Calculated properties

- substitutional Cu on Si sites at the Σ11 (113)[1-10] symmetric tilt grain boundary of fluorite-type CoSi2, replacing Si at the most open boundary site, coverage of one solute atom per 0.94 nm²: r2SCAN (remark: not checked against measurements) segregation energy from a substitutional site in bulk CoSi2 (negative if bound) -0.95 eV
- Cl on an interfacial Si site (coincidence interface, Si-terminated CoSi2(111) / N-terminated WC-type TaN(0001)), area per solute 0.86 nm², supercell with 7:12 surface cells, rotation angle 10.9°, in-plane strains in TaN of -2.2% and -2.2%: r2SCAN (remark: not checked against measurements; an idealized interface, with no sites tried inside the TaN; a lower structure may exist; the clean interface may be only metastable) segregation energy from a substitutional site in bulk CoSi2 (negative if bound) (most stable site) -1.38 eV
- P_Si substitutional defect at the coincidence-site-lattice interface of Si-terminated CoSi2(111) with β-phase Si3N4(0001), solute occupying the most compressed Si site, one per 0.49 nm², surface cells matched 4:1, rotated by 0°, Si3N4 strained -1.2% and -1.2%: r2SCAN (remark: not checked against measurements; an idealized interface, with no sites tried inside the Si3N4) segregation energy from a substitutional site in bulk CoSi2 (negative if bound) 0.45 eV